Crystal & Symmetry & Case & Functional & Remark & Ti–Te nearest-neighbour bond length for charge +3 [Å] & Ti–Te nearest-neighbour bond length for charge +2 [Å] \\
\hline
BiSbTe$_3$ & P2/m & Ti$_{\mathrm{i}}$ center, an ordered alloy & HSE06 & this charge state isn't settled & 2.79 & 2.87 \\